crystal	space group	case	method	remark	result
CaBi2HfO6	R3	-2.4% biaxial strain in the (0001) plane	HSE06	-	a-axis lattice constant 5.788 angstrom; lattice constant c 15.22 angstrom; density 8.263 g/cm³; nearest-neighbor distance averaged over all atoms 2.139 angstrom; minimum first-shell distance around Bi 2.219 angstrom; longest Bi bond length in the first coordination shell 2.585 angstrom
Lu2RuAgC	P4/mmm	on the lattice of La2RuAgC	r2SCAN	-	nearest-neighbor distance averaged over all atoms 2.514 angstrom; average distance from the Lu site to its 2 nearest neighbors 2.678 angstrom
Ta3Co2In3	P-62m	-	PBEsol	-	magnetization M 0.21 μ_B/atom
Al3Y2GaN6	P-6m2	-	LDA	-	hole effective mass (harmonic mean over directions) 1.509 mₑ
Zr3CuAl3Si2	P-62m	-	optB88-vdW	doubtful: the average over energy may be far from the value at the Fermi level itself, and can even change the other way	near-Fermi-level density of states (DOS, window half-width ≈ 0.2 eV) 0.372 states/eV per atom
MgHgZn2Se4	P3m1	-	MACE-MPA-0+D3(BJ) (machine-learned potential)	-	cell volume per atom 25.2 Å^3/atom
MnInSn	I4mm	-	PBEsol	doubtful: the cell is unstable against strain in DFT	second-order elastic constant C11 92.45 GPa; second-order elastic constant C12 45.94 GPa; second-order elastic constant C13 51.05 GPa; second-order elastic constant C33 67.43 GPa; second-order elastic constant C44 -58.65 GPa
CsNCO	R3m	-	PBEsol	-	low-frequency dielectric constant 4.6
Ba4GeP	P4/mmm	-	r2SCAN+SOC	-	near-Fermi-level density of states (DOS, window half-width ≈ 0.2 eV) 0.627 states/eV per atom
Ti2Ag	I4/mmm	-	OFR2	-	near-Fermi-level density of states (DOS, window half-width ≈ 0.2 eV) 0.642 states/eV per atom; average vF 3.532 10⁵ m/s
HgHfPd	P4/nmm	-	r2SCAN	-	cell volume per atom 19.4 Å^3/atom
LuZr3	Pmm2	-	r2SCAN	-	ΔHf 0.01 eV per atom
ZrSn3S7Se	P3m1	+3.38% [11-20]/[1-100] shear strain	AK13	-	calculated Eg 1.10 eV
Sr2Zn3Ge	Pmm2	-	MS-B86bl	-	ΔHf -0.34 eV per atom
RbCsBr2	R-3m	-	GW (G₀W₀@r2SCAN)	-	calculated Eg 7.02 eV
HgMnPd	P4/nmm	-	optB88-vdW	not the ground state	magnetization M 1.02 μ_B/atom
SrN3I	P21/m	-	r2SCAN	without LO-TO splitting	top zone-centre optical mode 2138 cm⁻¹
Ti2Rh2Co3Ni	Fmmm	+2.4% uniaxial strain along [001]	PET-MAD-S 1.6 (machine-learned potential)	-	cell volume per atom 12.2 Å^3/atom
CaCu2Zn2B	P4/mmm	-	r2SCAN	-	(ρλ)_c 33.91 10⁻¹⁶ Ω m²
BaBi2O4	C2/m	(100) biaxial strain, ε = -1.2%	r2SCAN+D3(BJ)	-	longest Ba bond length in the first coordination shell 2.942 angstrom; out-of-plane strain normal to (100) 0.715 %
GeSi7	Cm	-	evGW0@r2SCAN	-	calculated direct band gap 1.501 eV
Al2BAs3	I-4m2	at 4 GPa	HSE06	-	calculated direct band gap 1.681 eV
MgCdSe2	R3m	ε_[0001] = -2.4%, uniaxial	HSE06	-	calculated Eg 2.34 eV
GeSi9C2	Pmm2	-	HSEsol	-	cell volume per atom 16.2 Å^3/atom